First-principles data

- NdPt6B2 (P6/mmm): r2SCAN+rVV10, from the Fermi surface mean plasma frequency 5.50 eV
- Zr4CN3 (I4/mmm): r2SCAN meta-GGA volume 12.3 Å³ per atom